First-principles data

Within harmonic transition-state theory on rev-vdW-DF2, the Zr(C2H5)Br3* + H* → ZrBr3* + C2H6* step on Al-terminated ZrAl3(110) with the D0₂₃ structure (remark: this method missed its lab check on barriers) is found to have a log10 of the forward reaction rate per site in s⁻¹ at unit coverages and 200 °C of 4.8, a log10 of the forward reaction rate per site in s⁻¹ at unit coverages and 300 °C of 6.4, a log10 of the forward reaction rate per site in s⁻¹ at unit coverages and 400 °C of 7.5 and a base-10 logarithm of the per-site reverse rate constant in s⁻¹ at 300 °C and unit coverages of 6.4.